- amorphous oxide with a metal composition of In:Ga:Zn = 2:1:1, Zn atom (neighbours O at 1.98, 2.01, 2.08 and 2.12 Å; H at 1.68 Å; nearest metal Zn at 2.74 Å; 1.68 Å from the defect) at an O vacancy holding one H (charge -1; as H on metal; the missing O was bonded to 1 In, 1 Ga and 1 Zn; nearest metals Ga at 1.5 Å, In at 1.9 Å, Zn at 2.4 Å, Ga at 3.4 Å and Ga at 3.6 Å): LAK ΔSCF on r2SCAN geometries (remark: not checked against measurements; a learned potential made the glass; it may ionize in a larger cell; metals trap two of the electrons, and in HSE06 such forms are almost never as stable as charge +1; without the cell's charged background, about 0.2 eV higher per unit of positive charge) core-level Zn 2p binding-energy shift (relative to its element's mean in the defect-free film) -0.33 eV
- clean Si(100) surface with the p(2×2) buckled-dimer reconstruction, one impact of a neutral 75 eV Ar atom, incident along the surface normal, impact point 0.1 Å from the centre of the widest gap among the topmost atoms, path 2.00 Å from Si at 1.4 Å below the top and 0.10 Å from Si at 2.7 Å below the top, substrate at 0 K, depths relative to the highest host atom, positive downward: r2SCAN molecular dynamics (remark: one trajectory, not a mean) gain in potential energy (at 665.4 fs) 10.55 eV